Computed values

Within HSE, the C$_{Si}$-Cu$_{i}$ associate in α-quartz silica (energetically preferred configuration in each charge state) (remark: the supercell may bias an open shell's anisotropy; not checked against measurements) is found to have a rate of change of formation energy with (001) in-plane biaxial tensile strain at charge 0 of -186 meV/%, a strain derivative of the defect formation energy for uniaxial stress along [100] (tensile strain positive), charge state 0, minimum over defect orientations of -103 meV/% and a highest slope of formation energy vs. tensile strain among defect orientations, uniaxial stress along [100], charge 0 of -62 meV/%.